Calculated properties

MgRu2Te5 (space group P21/c) | r²SCAN+rVV10 | atomic volume: 24.5 Å3/atom
ScBiO$_{2}$ (space group P$\bar{1}$) | r²SCAN+rVV10 | theoretical density: 7.09 g/cm3 | E$_{hull}$ (compound itself excluded from the hull): 94 meV/atom | E$_{coh}$: 5.75 eV/atom | DOS at E$_{F}$: 0.06 per eV per atom
TiGa$_{2}$MgO$_{6}$ (space group R3) | r²SCAN | theoretical density: 5.16 g/cm3 | E$_{hull}$ (compound itself excluded from the hull): 44 meV/atom | E$_{coh}$: 5.54 eV/atom
MoSeF$_{7}$ (space group P1) | r²SCAN+U+rVV10 | theoretical density: 3.91 g/cm3 | E$_{hull}$ (compound itself excluded from the hull): 10 meV/atom
Y2SnSe4 (space group R-3m) | r²SCAN | theoretical density: 4.99 g/cm3 | E$_{hull}$ (compound itself excluded from the hull): 96 meV/atom | E$_{coh}$: 4.69 eV/atom
GaTaC (space group P4/nmm) | r²SCAN | heat of formation: -0.22 eV/atom
Cu$_{2}$AgAsS$_{4}$ (space group Pmn2$_{1}$) | r²SCAN | theoretical density: 4.67 g/cm3 | E$_{hull}$ (compound itself excluded from the hull): 21 meV/atom | E$_{coh}$: 3.41 eV/atom
Sr3Cu2O4 (space group Cmcm) | r²SCAN | calculated bandgap energy: 0.00 eV
In$_{2}$N (space group P3m1) | r²SCAN | atomic volume: 19.3 Å3/atom
Ti$_{8}$N (space group Fm$\bar{3}$m) | r²SCAN | G: 57 GPa | Young's modulus of elasticity: 148 GPa
LiMgPdSn-type SnCoFeTi, double counting: fixed, bands: r2scan, kelvin: 600 | r²SCAN+DMFT at 600 K with a fixed double counting, paramagnetic | charge gap of the paramagnetic DMFT solution: 0.0 eV | DMFT long-time local moment along one axis in the paramagnetic state, maximum over sites: 0.90 μ_B | largest DMFT instantaneous on-site magnetic moment (z component): 1.82 μ_B
Al4CON2 (space group Pmn21) | HSE | calculated bandgap energy: 4.58 eV